Al8Mn4Yb (No. 139) | r²SCAN (remark: metallic, and in good metals electrons carry most of the heat) | bulk over shear modulus: 1.10 | longitudinal sound speed: 6.26 km/s | transverse sound speed: 4.01 km/s | mean sound speed: 4.40 km/s | Debye temperature: 526 K | minimum lattice thermal conductivity: 1.3 W/(m K)
C9H6Cu3O9 (No. 11) | r2SCAN+rVV10 | bulk over shear modulus: 1.84 | longitudinal sound speed: 4.97 km/s | transverse sound speed: 2.79 km/s | mean sound speed: 3.10 km/s | Debye temperature: 431 K | minimum lattice thermal conductivity: 1.3 W/(m K)
Y4C2SeS (No. 187) | r²SCAN | bulk over shear modulus: 1.43 | longitudinal sound speed: 6.34 km/s | transverse sound speed: 3.82 km/s | mean sound speed: 4.22 km/s | Debye temperature: 465 K | minimum lattice thermal conductivity: 1.1 W/(m K)
KZn2HP2O8 (No. 2) | r²SCAN | bulk over shear modulus: 2.62 | longitudinal sound speed: 4.74 km/s | transverse sound speed: 2.38 km/s | mean sound speed: 2.67 km/s | Debye temperature: 328 K | minimum lattice thermal conductivity: 0.90 W/(m K)